According to r²SCAN+rVV10//PBE0-D3(BJ), the gas-phase reaction NiO → Ni + O (remark: not checked against measurements; a ground state's spin is unsure) has a reaction enthalpy at 298 K of 416.5 kJ/mol. At the r²SCAN-D4//ωB97X-D3(BJ) level, the gas-phase oxidative addition CoCp(CO) + NH3 → CoH(NH2)Cp(CO) (remark: the same calculation in ωB97M-V missed its lab check on transition metals' reaction enthalpies) shows a reaction enthalpy at 298 K of 13.7 kJ/mol. At the ωB97M-V//ωB97X-D3(BJ) level, the gas-phase reaction Ru(C2H5)Cp(CO)2 + cyclo[OSiH2OSiH2OSiH2OSiH2] → Ru(OSiH2OSiH2OSiH2OSiH2CH2CH3)Cp(CO)2 (second reactant: a molecular model of a siloxane ring of four Si; surface modeled: silica) (remark: not checked against measurements) shows a reaction enthalpy at 298 K of 77.3 kJ/mol, a Gibbs energy of reaction at 100 °C and 1 bar of 146.4 kJ/mol, a Gibbs energy of reaction at 200 °C and 1 bar of 165.9 kJ/mol, a Gibbs energy of reaction at 300 °C and 1 bar of 185.3 kJ/mol and a Gibbs energy of reaction at 400 °C and 1 bar of 204.7 kJ/mol. At the PBE0-D3(BJ)//ωB97X-D3(BJ) level, the gas-phase ligand exchange Ru(C2H5)Cp(CO)2 + SiH2Cl2 → RuCpCl(CO)2 + SiH2ClCH2CH3 (remark: not checked against measurements) shows a reaction enthalpy at 298 K of -5.0 kJ/mol. At the ωB97M(2)//PBE0-D3(BJ) level, the gas-phase reaction MoO2I → MoO2 + I (remark: not checked against measurements) shows a reaction enthalpy at 298 K of 321.4 kJ/mol. According to r²SCAN-D4//PBE0-D3(BJ), the gas-phase reaction BMe2(OiPr) → BHMe2 + Me2CO (remark: not checked against measurements) has a reaction enthalpy at 298 K of 191.5 kJ/mol. At the r²SCAN+rVV10//PBE0-D3(BJ) level, the gas-phase reaction Zn(C2H5)I → ZnI + C2H5 (remark: not checked against measurements) shows a reaction enthalpy at 298 K of 254.8 kJ/mol. According to ωB97M(2)//PBE0-D3(BJ), the gas-phase reaction TiCp(OiPr)3 → TiCp(OH)(OiPr)2 + propene (remark: not checked against measurements) has a reaction enthalpy at 298 K of 77.3 kJ/mol. According to PW6B95-D3(BJ)//ωB97X-D3(BJ), the gas-phase reaction NH3 + cyclo[OSiH2OSiH2OSiH2] → NH2SiH2OSiH2OSiH2OH (second reactant: a molecular model of a siloxane ring of three Si; surface modeled: silica) (remark: not checked against measurements) has a reaction enthalpy at 298 K of 25.2 kJ/mol. According to ωB97M(2)//PBE0-D3(BJ), the gas-phase reaction SiH2I2 → SiHI + HI has a reaction enthalpy at 298 K of 253.2 kJ/mol. According to r²SCAN-D4//PBE0-D3(BJ), the gas-phase reaction W(NMe2)5 → WH(NMe2)4 + MeN=CH2 (remark: not checked against measurements) has a reaction enthalpy at 298 K of 134.6 kJ/mol. At the ωB97M(2)//PBE0-D3(BJ) level, the gas-phase reaction SiMe2Cl2 + NH3 → SiMeCl2(NH2) + CH4 shows a reaction enthalpy at 298 K of -58.6 kJ/mol. At the r²SCAN-D4//PBE0-D3(BJ) level, the gas-phase reaction Hf(NEtMe)4 → Hf(NHMe)(NEtMe)3 + C2H4 (remark: not checked against measurements) shows a reaction enthalpy at 298 K of 80.5 kJ/mol. At the PW6B95-D3(BJ)//ωB97X-D3(BJ) level, gas-phase ligand exchange between MoOF₄ and Si₂H₆ to form MoH(O)F₃ and SiH₃SiH₂F (remark: not checked against measurements) shows a reaction enthalpy at 298 K of -5.1 kJ/mol. At the PBE0-D3(BJ) level, the gas-phase reaction SiCl(CH3)3 → C2H6 + SiClCH3 (remark: not checked against measurements) shows a reaction enthalpy at 298 K of 255.5 kJ/mol and a reaction entropy at 298 K and 1 bar of 162 J/(mol K). According to r²SCAN-D4//PBE0-D3(BJ), the gas-phase reaction TaCl5 + NH3 → TaCl4(NH2) + HCl (remark: not checked against measurements) has a reaction enthalpy at 298 K of 19.6 kJ/mol.